First-principles data

When the (100) surface of Hf3SiO8 (Cmmm) (9.9 Å film) is calculated with r²SCAN, the IP is 6.70 eV. We ran DFT-LDA on the (010) face of GaAlSb2 (Cm, #8) (thickness t = 11.0 Å) and found that its IP is 4.75 eV. When a 2D slab of Sb2S3 is calculated with SCAN, the IP is 5.66 eV. We ran PBE0@PBE on the (0001) surface of beta-Ge3N4 (P63/m) (6.2 Å film) and found that its IP is 7.41 eV.